B2GdIr3 [P6/mmm] was studied in r2SCAN meta-GGA, where its Vzz(Ir) equals 5.76 ×10²¹ V/m² and its Ir quadrupolar asymmetry parameter ηQ equals 0.23.

Cs3F7Os [P4/mbm] was studied in r2SCAN meta-GGA, where its Vzz(Os) equals 46.8 ×10²¹ V/m², its Os quadrupolar asymmetry parameter ηQ equals 0.11, its magnitude of CQ(Os) equals 974 MHz and its highest-frequency Os NQR line equals 488 MHz.

Ir2S4Zn [Fd-3m] was studied in r2SCAN meta-GGA, where its Vzz(Ir) equals -13.2 ×10²¹ V/m², its Ir quadrupolar asymmetry parameter ηQ equals 0.00, its magnitude of CQ(Ir) equals 261 MHz and its highest-frequency Ir NQR line equals 131 MHz.

La4AuSn [P21/m] was studied in r2SCAN meta-GGA, where its Vzz(Au) equals 36.1 ×10²¹ V/m², its Au quadrupolar asymmetry parameter ηQ equals 0.28, its magnitude of CQ(Au) equals 477 MHz, its highest-frequency Au NQR line equals 242 MHz and its Sn quadrupolar asymmetry parameter ηQ equals 0.38.